Calculated properties

compound; symmetry; system; theory; result
(010)-oriented InGa₄As₄Sb surface; Cm; 6.2 Å film; DFT-PBEsol; E_vac − E_VBM 4.88 eV
Ir3Si2; P-3m1; -; DFT-PBEsol; "average DOS within approximately ±0.2 eV of the Fermi level 0.201 states/eV per atom; G_H 115.2 GPa; Young's modulus (Voigt–Reuss–Hill average) 302.2 GPa; elastic stiffness c11 444.3 GPa; elastic stiffness c12 195.9 GPa; elastic stiffness c13 210.0 GPa"